Within hybrid DFT (HSE06), a substitutional B impurity at the Si site complexed with a substitutional P impurity at the Si site in β-Si₃N₄ (charge -1, spin 1/2, about C1 symmetry, nucleus: N with 1 P at 1.72 Å and 2 Si at 1.74 to 1.75 Å, 1.72 Å from the atom with the most spin) (remark: this charge is never the stable one) is found to have a principal ¹⁴N hyperfine value (smallest in size) of 23.5 MHz, a principal ¹⁴N hyperfine value (middle in size) of 23.5 MHz, a principal ¹⁴N hyperfine value (largest in size) of 32.9 MHz and a core-polarization part of the isotropic ¹⁴N hyperfine coupling of -2.33 MHz.